Computed values

Crystal, Symmetry, System, Method, Remark, Result
pristine am-HfO2 surface, -, "Hf atom (in Cl3Hf; bonded to 3 Cl, and to 2 O of the surface) of reacted HfCl4 (split into Cl3Hf (on Hf and O) and Cl (on Hf)), coverage 0.84 × 10¹⁴ cm⁻²", r2SCAN ΔSCF on r2SCAN+rVV10 geometries, "not checked against measurements; one small patch, and a learned potential made the glass; other products may be lower; less sure for a transition metal in a compound", Hf 4f7/2 binding energy shift relative to Hf bonded to 4 Cl in gas-phase HfCl4 -1.94 eV; initial-state contribution to the Hf 4f7/2 core-level shift relative to Hf bonded to 4 Cl in gas-phase HfCl4 -0.81 eV; screening contribution to the Hf 4f7/2 binding energy shift with respect to Hf bound to 4 Cl atoms in gaseous HfCl4 -1.13 eV
Pb2ZrTiO6, R3m, Be on Zr's site, DFT (r2SCAN), -, QTAIM charge of the Be atom with the defect in the -2 charge state 1.75 e
a-In-Ga-O (cation ratio In:Ga = 2:1), -, "O atom (bonded to 3 In; 2.93 Å from the defect) at an O vacancy (charge 0; the missing O was bonded to 2 In and 1 Ga; nearest metals Ga at 1.6 Å, In at 2.0 Å, In at 2.6 Å, In at 3.1 Å and In at 3.4 Å)", DFT (r2SCAN), not checked against measurements; a learned potential made the glass; with the core hole its sign may differ, "initial-state O 1s core-level binding energy shift relative to the O average in the defect-free film -0.21 eV; O 1s binding energy shift without final-state effects, relative to the same atom in the absence of the defect 0.08 eV"
rocksalt magnesium oxide, -, "Ti–Ga complex (Ti_Mg–Ga_Mg), charge 0, spin 1/2, about C2v symmetry, nucleus: Ga with 4 O at 2.08 to 2.24 Å, part of the defect, 2.62 Å from the atom with the most spin", r2SCAN on HSE06 geometries, this charge is never the stable one, CQ(⁶⁹Ga) -32.6 MHz; N↑ − N↓ in the atom's Voronoi cell -0.052 electrons
ZrSiO4, I41/amd, "N on O's site next to N on O's site, charge -1, spin 1/2, about C1 symmetry, nucleus: O with 1 Si at 1.62 Å and 2 Zr at 2.21 to 2.24 Å, 2.87 Å from the atom with the most spin", DD-PBE0 on HSE06 geometries, "this charge is never the stable one; the sign means little, as η is near 1", nuclear quadrupole coupling constant of ¹⁷O 2.58 MHz
α-cristobalite SiO2(101) surface with 4.9 single silanol groups per nm², -, "band of the symmetric C-H stretch of CH3 bonded to C (2 modes per cell) at the reacting site after the step O-H* + Hf(MeCp)2Me(OMe) → O-Hf(MeCp)2Me* + MeOH, 1.6 nm² surface cell", rev-vdW-DF2, the product may have lower forms, mean length of the bonds involved in the stretch 1.103 Å
cubic diamond (carbon), -, "substitutional Zr impurity (Zr_C), overall spin moment 0 μB when the defect charge is 0, 1 μB when it is -1", DD-r2SCAN, -, total mass-weighted distortion ΔQ (0/-1) 4.43 amu^½ Å; largest shift in atomic position between the relaxed 0 and -1 charge states 0.43 Å
amorphous Ga-Zn oxide (Ga:Zn = 2:1), -, "O atom (bonded to 1 Ga and 2 Zn at 1.87 to 1.96 Å), defect-free, quenched sample 5", DFT (r2SCAN), "such values missed their lab check; a learned potential made the glass; the sign means little, as η is near 1", ¹⁷O quadrupolar coupling constant C_Q 4.10 MHz; quadrupolar asymmetry parameter ηQ 0.99